Compound & Space group & Theory & Energy offset ΔE to the next same-spin valence band [eV] \\
\hline
Cr1 O4 Pd1 & Cmmm & r2SCAN & 0.62 \\
Ni1 O4 Se1 & Cmcm & r2SCAN+U & 0.16 \\
Ca2MnVO7 & Cm & r2SCAN+U & 0.05 \\
O5 Ta1 U1 & P222$_{1}$ & r2SCAN+U & 0.00 \\